compound & case & method & remark & number of broken back bonds in the cell \\
\hline
initially bare NiSi(010), in the setting Pnma, whose b is the shortest axis, after adsorbing 14.2 N per nm² & 1.13 nm² cell & r2SCAN+rVV10 & a rebuilt layer, which a real surface needn't reach; the starting surface has a lower form & 61 \\
O/H-Ge(111) (one H atop every surface Ge, 7.2 O per nm²) & lateral cell area of 1.25 nm² & r2SCAN+rVV10 & - & 0 \\